Calculations on LaSeO (space group Cmce) with AM05 yield a calculated minimum direct band gap of 1.380 eV.